r2SCAN for the defects, against the other code's G0W0 band edges run on defect chalcopyrite cadmium aluminum selenide finished: Fermi-level limit for hole doping measured upward from the one-shot GW valence band top = 1.53 eV, n-type doping limit below the G0W0 CBM = -0.11 eV